| formula | case | theory | remark | result |
|---|---|---|---|---|
| •Si≡N3 defect near the interface of Si3N4 on polar-face Al0.25Ga0.75N | 5.1 Å into the amorphous Si3N4 from interface 2, the N face, (000-1), of Al0.25Ga0.75N against Si3N4, total charge +1, reaction: Si-H + H on an anion → bare Si + H2 | HSE06 | one path at one site in one model; the H2 is bound to the site; not checked against measurements | transition-state energy relative to an isolated neutral dangling bond, gas-phase H2 and a hole at the valence-band maximum of Al0.25Ga0.75N -1.54 eV; E_final − [E(isolated DB⁰) + E(H2, gas) + E(h⁺ at Al0.25Ga0.75N VBM)] -2.12 eV |
| N DB with three Al back bonds near the Al2O3/(0001) Al0.25Ga0.75N interface | 1.1 Å into the Al0.25Ga0.75N from interface 2, the N face, (000-1), of Al0.25Ga0.75N against Al2O3, total charge +1, reaction: among the atoms of N-H + H on an anion, a step that breaks N-H, Al-O and O-H and forms N-H and O-H | r²SCAN | one path at one site in one model; a more direct path may be much lower; not checked against measurements | transition-state energy relative to an isolated neutral dangling bond, gas-phase H2 and a hole at the valence-band maximum of Al0.25Ga0.75N -2.40 eV |